{"compound": "Ga₆Ir₄Y", "space_group": "I4̄2m, tetragonal", "method": "PET-OMAD-S (machine-learned potential)", "lowest optical phonon at the zone centre (negative if imaginary) [cm⁻¹]": 68.94}